Within r²SCAN, La2YAl3O9 (P-3m1) (uniaxial [11-20] strain of +1.6%) is found to have a hole mass (harmonic mean over directions) of 0.877 m_e, an energy relative to the unstrained cell of 3.036 meV/atom and a uniaxial stress, positive in tension of 5.681 GPa.

ordered Hf0.5Ti0.5O2 (Pmn21) was studied in PBE, where its hole mass (harmonic mean over directions) equals 2.123 m_e.

Within SCAN, GeSi5C6 (P3m1) is found to have a hole mass (harmonic mean over directions) of 0.577 m_e.

Within r²SCAN, SrO2 (I4/mmm) is found to have a hole mass (harmonic mean over directions) of 2.348 m_e.

AlScO3 (Pm-3m) was studied in LDA, where its hole mass (harmonic mean over directions) equals 0.623 m_e.

NaCl-type NaBr (6 GPa) was studied in rSCAN, where its hole mass (harmonic mean over directions) equals 0.845 m_e.

Within PBEsol, LaScTaNbO8 (P2) (remark: doubtful) is found to have a hole mass (harmonic mean over directions) of 1.616 m_e.

Within r²SCAN, ordered Ga0.5Al0.5Sb (R3m) is found to have a hole mass (harmonic mean over directions) of 0.113 m_e, a shear modulus (Hill average) of 32.62 GPa, a Young's modulus (Hill average) of 81.62 GPa, an elastic constant C11 of 104.0 GPa and an elastic constant C12 of 32.75 GPa.

Within PBE, LiBiO2 (R-3m) is found to have a hole mass (harmonic mean over directions) of 1.239 m_e.

ordered LiTa0.5Nb0.5O3 (R3) was studied in LDA, where its hole mass (harmonic mean over directions) equals 2.529 m_e.

Within PBEsol, an ultrathin sheet of ordered Zr0.5Ti0.5SnS4 (biaxially strained in plane by +3%) (remark: doubtful) is found to have a hole mass (harmonic mean over directions) of 0.659 m_e.

Within PBE, ZrSiC2 (P3m1) (P3m1 ordering, 38% unlike pairs) (remark: doubtful: the gap is so narrow that the bands may be inverted) is found to have a hole mass (harmonic mean over directions) of 0.264 m_e.